Computed values

Within DFT-LDA, an anatase cell of 24 TiO2 units in which aluminum replaces 2 of the titanium atoms and 1 oxygen atom is missing (energetically most favorable arrangement found, stress-free (P2/m), referred to the ideal anatase cell with a ≤ b) (remark: the same calculation in r2SCAN+rVV10 missed its lab check) is found to have a soft-mode share of the ionic permittivity along b of 0.30.